Simulation summary

HSE06 predicts that V₃OF₇ [No. 20] has a sizes of the largest moments within atomic spheres (V) of 1.55 μB and a sizes of the largest moments within atomic spheres (O) of 0.17 μB.